Computed values

At the HSE06 level, Mg₆SO₃Se₂ (space group P1) shows a mean bond length at the O site for 4-fold coordination of 2.041 Å.

At the PET-OMat-S (machine-learned potential) level, TaFeNiAl (space group F-43m) shows a G_VRH of 69.04 GPa, an E_VRH of 184.3 GPa, an elastic stiffness constant C11 of 239.7 GPa, an elastic stiffness constant C12 of 159.2 GPa, an elastic stiffness constant C44 of 99.12 GPa and a ν (Hill average) of 0.335.